When YNbSe4 (P-4m2) is calculated with revTPSS (remark: doubtful), the N(E) within ~0.2 eV of EF is 0.226 states/eV per atom. We ran PBE on RuSi2 (ruthenium silicide) (Fm-3m, No. 225) and found that its N(E) within ~0.2 eV of EF is 0.765 states/eV per atom and its Fermi velocity averaged over the Fermi surface is 5.575 10⁵ m/s. When WO2 (P3221) (at 9 GPa) is calculated with LDA, the N(E) within ~0.2 eV of EF is 0.287 states/eV per atom. When BaHfAsBi (R3m, No. 160) is calculated with SCAN, the N(E) within ~0.2 eV of EF is 0.249 states/eV per atom and the Fermi velocity averaged over the Fermi surface is 5.800 10⁵ m/s. When Cd2SO (P4/mmm, No. 123) (-1% (110) biaxial strain) is calculated with PBEsol, the N(E) within ~0.2 eV of EF is 0.011 states/eV per atom, the E(ε) − E(0) is 1.937 meV/atom and the mean biaxial stress (tension positive) is -1.930 GPa. We ran PBE on ScCrH2 (Pmmm) and found that its N(E) within ~0.2 eV of EF is 0.411 states/eV per atom, its Fermi velocity averaged over the Fermi surface is 3.305 10⁵ m/s, its spin polarization around the Fermi energy is -14.11 % and its max. atomic spin moment ms is 2.396 Bohr magnetons. We ran r²SCAN+rVV10 on WNbSe3Te (P3m1, No. 156) (+3% (0001) biaxial strain) and found that its N(E) within ~0.2 eV of EF is 0.512 states/eV per atom. When CrPC (R-3m, No. 166) is calculated with vdW-DF-cx, the N(E) within ~0.2 eV of EF is 0.697 states/eV per atom. When AgInCuSn intermetallic (Pmn2_1, No. 31) (shear strain of +2.4% between the [100] and [010] directions) is calculated with LDA, the N(E) within ~0.2 eV of EF is 0.346 states/eV per atom, the E(ε) − E(0) is 1.258 meV/atom and the τ is 0.783 GPa. When Ge2In2STe4 (Cm) (at 8 GPa) is calculated with PBEsol, the N(E) within ~0.2 eV of EF is 0.309 states/eV per atom. When TaWCP (P3m1) is calculated with SCAN, the N(E) within ~0.2 eV of EF is 0.880 states/eV per atom and the Fermi velocity averaged over the Fermi surface is 2.689 10⁵ m/s. When tantalum nitride (P-62m, No. 189) (-0.75% (10-10) biaxial strain) is calculated with LDA, the N(E) within ~0.2 eV of EF is 0.099 states/eV per atom.